DFT results

| Formula | Space group | System | Functional | Remark | Result |
|---|---|---|---|---|---|
| baddeleyite-type HfO₂ | - | Hf-site vacancy (VHf), charge -3, spin 1/2, about C1 symmetry, nucleus: O with 2 Hf at 1.91 to 1.95 Å, 2.85 Å from the atom with the most spin | HSE06 | this charge is never the stable one | isotropic part of the ¹⁷O hyperfine tensor -3.95 MHz; ¹⁷O axial hyperfine parameter b with A∥ = a + 2b -2.63 MHz; oxygen-17 quadrupole coupling constant (QCC) 1.38 MHz; η_EFG 0.32; ∫(ρ↑ − ρ↓) dV over the atom's Voronoi cell 0.012 electrons; spin-up minus spin-down s occupation in the atom's PAW sphere 0.001 electrons |
| sapphire (Al₂O₃) | - | C-on-Al substitution complexed with an O-site vacancy (CAl–VO), charge 0, spin 1/2, about C1 symmetry, nucleus: O with 1 C at 1.47 Å and 3 Al at 1.90 to 2.21 Å, 1.47 Å from the atom with the most spin | HSE06 | this charge is never the stable one | isotropic part of the ¹⁷O hyperfine tensor -10.1 MHz; ¹⁷O axial hyperfine parameter b with A∥ = a + 2b -9.00 MHz; oxygen-17 quadrupole coupling constant (QCC) -7.55 MHz; η_EFG 0.34; ∫(ρ↑ − ρ↓) dV over the atom's Voronoi cell 0.047 electrons; spin-up minus spin-down s occupation in the atom's PAW sphere 0.001 electrons |
| monoclinic ZrO₂ | - | As-on-Zr substitution (AsZr), charge 0, spin 1/2, about C1 symmetry, nucleus: O with 1 As at 1.79 Å and 2 Zr at 2.14 to 2.16 Å, 1.79 Å from the atom with the most spin | HSE06 | this charge is never the stable one | isotropic part of the ¹⁷O hyperfine tensor -0.76 MHz; ¹⁷O axial hyperfine parameter b with A∥ = a + 2b -7.01 MHz; oxygen-17 quadrupole coupling constant (QCC) -5.46 MHz; η_EFG 0.41; ∫(ρ↑ − ρ↓) dV over the atom's Voronoi cell 0.036 electrons; site-projected net spin of p character (PAW sphere) 0.031 electrons |
| low quartz (SiO₂) | - | O-site vacancy complexed with a H interstitial (V_O–Hᵢ), charge 0, spin 1/2, about C1 symmetry, nucleus: O with 2 Si at 1.61 Å, 3.85 Å from the atom with the most spin | r2SCAN on HSE06 geometries | this charge is never the stable one; in a test radical the isotropic part was over 25% off the all-electron value | isotropic part of the ¹⁷O hyperfine tensor -2.39 MHz; ¹⁷O axial hyperfine parameter b with A∥ = a + 2b -0.82 MHz |
| anatase TiO₂ | I4₁/amd, #141 | N-on-O substitution (NO), charge 0, spin 1/2, about C2v symmetry, nucleus: O with 3 Ti at 1.92 to 2.00 Å, 2.52 Å from the atom with the most spin, mean of 2 alike | r2SCAN on HSE06 geometries | this charge is never the stable one; in a test radical the isotropic part was over 25% off the all-electron value | isotropic part of the ¹⁷O hyperfine tensor -2.20 MHz; ¹⁷O axial hyperfine parameter b with A∥ = a + 2b -2.46 MHz |
| HfSiO₄ | I4₁/amd, #141 | Al-on-Si substitution (AlSi), charge +1, spin 1, about C2 symmetry, nucleus: O with 1 Si at 1.63 Å and 2 Hf at 2.13 to 2.27 Å, 2.77 Å from the atom with the most spin, mean of 2 alike | DD-PBE0 on HSE06 geometries | a lower, rearranged state exists | isotropic part of the ¹⁷O hyperfine tensor -1.94 MHz; ¹⁷O axial hyperfine parameter b with A∥ = a + 2b -2.29 MHz; oxygen-17 quadrupole coupling constant (QCC) -2.60 MHz; ∫(ρ↑ − ρ↓) dV over the atom's Voronoi cell 0.023 electrons |
| α-quartz GeO₂ | - | H interstitial (Hᵢ), charge 0, spin 1/2, about C1 symmetry, nucleus: O with 2 Ge at 1.73 to 1.79 Å, 1.79 Å from the atom with the most spin | HSE06 | this charge is never the stable one | isotropic part of the ¹⁷O hyperfine tensor -121 MHz; ¹⁷O axial hyperfine parameter b with A∥ = a + 2b -6.76 MHz; oxygen-17 quadrupole coupling constant (QCC) -8.06 MHz; η_EFG 0.43; ∫(ρ↑ − ρ↓) dV over the atom's Voronoi cell 0.053 electrons; spin-up minus spin-down s occupation in the atom's PAW sphere 0.013 electrons |
| ordered Hf₀.₅Zr₀.₅O₂ | Pc, #7 | oxygen divacancy (VO–VO), polar orthorhombic phase, Hf and Zr in alternate (001) planes, charge +1, spin 1/2, on the O site with 1 Hf and 2 Zr at a mean 2.11 Å and the O site with 2 Hf and 2 Zr at a mean 2.19 Å, about C1 symmetry, nucleus: O with 2 Zr at 2.11 to 2.24 Å and 2 Hf at 2.20 to 2.24 Å, 4.54 Å from the atom with the most spin | PBEsol on HSE06 geometries | - | isotropic part of the ¹⁷O hyperfine tensor -6.83 MHz; ¹⁷O axial hyperfine parameter b with A∥ = a + 2b -3.65 MHz; oxygen-17 quadrupole coupling constant (QCC) -0.69 MHz; ∫(ρ↑ − ρ↓) dV over the atom's Voronoi cell 0.054 electrons |